r²SCAN+SOC predicts that ZrPt2In (P42/mmc) has a density of states within about 0.4 eV of the Fermi level of 0.577 states/eV per atom. HSE06 gives Al1 As1 B2 N2 (Imm2) a calculated band gap of 0.00 eV. SCAN+rVV10 gives Ni3 Pt1 (I4/mmm) (ferromagnetic (100) planes stacked antiferromagnetically) (remark: doubtful: it includes the strain energy of another functional's geometry) an energy relative to the ferromagnetic start of 89.90 meV per Ni atom. r2SCAN gives In2Al3NSb4 (R3m) a formation energy of -0.04 eV per atom. SevenNet-0 (machine-learned potential) gives Hf3Mo2C3N2 (I4/mmm) a lowest optical phonon at the zone centre (negative if imaginary) of 41.47 cm⁻¹. PBEsol predicts that As2 Cr3 O2 Pb2 (I-4m2) has a lattice constant a of 3.915 Å, a lattice constant c of 19.32 Å, a density of 8.435 g/cm³, a mean distance to the nearest neighbour of 2.336 Å, a shortest distance from Pb to its first shell of neighbours of 2.645 Å and a longest distance from Pb to its first shell of neighbours of 2.724 Å. PBEsol predicts that As2 Ge1 Mg2 P2 Si1 (C2) (ordered C2 structure with 67% unlike-atom pairs) has a calculated band gap of 1.21 eV. PBEsol predicts that Pb6 Se5 Te1 (C2/m) (at 2 GPa) has a volume of 28.1 Å³ per atom. vdW-DF-C09 predicts that Ir1 Mn1 Ni1 Ta1 (Pmmm) has a magnetic moment of 0.42 μB per atom. PBEsol predicts that Nb6 V1 (C2/m) has a density of states within about 0.2 eV of the Fermi level of 1.547 states/eV per atom. rVV10 gives H6 Si2 Zn1 (P2_1/c) a volume of 13.2 Å³ per atom. r²SCAN+rVV10 predicts that Al4 Co1 Cu1 O8 (F-43m) has a density of states within about 0.4 eV of the Fermi level of 0.401 states/eV per atom, a spin polarisation near the Fermi level of -97.82 % and a largest spin moment on one atom of 2.635 μB. rSCAN gives L12 FePd3 (FM state) a magnetic moment of 1.10 μB per atom. Experiment gives FePd3 (Cu3Au type, Pm-3m) a saturation moment per atom of 1 μB (approximate value). mBEEF gives Y3VCo8 (R3m) a density of states within about 0.4 eV of the Fermi level of 0.829 states/eV per atom, a spin polarisation near the Fermi level of -24.05 % and a largest spin moment on one atom of 2.013 μB. PBEsol predicts that Sn2 Sr1 (C2/m) has a calculated band gap of 0.00 eV. optB88-vdW predicts that Ga1 Pu1 Rh1 (P-62m) (remark: not the ground state; doubtful: it includes the strain energy of another functional's geometry) has a formation energy of -0.74 eV per atom.